KTlBiH [P3m1] / PBEsol (remark: without LO-TO splitting) / ω_max(Γ): 1238 cm-1
MgNi2O3 [C2/m] / HSE06 / magnetization M: 0.66 μ_B/atom
Ga2TeSe [P3m1] / BEEF-vdW / V/N: 30.6 A^3/atom
Pt₅Li₄ [I4/mmm] / PBEsol / heat of formation: -0.40 eV atom⁻¹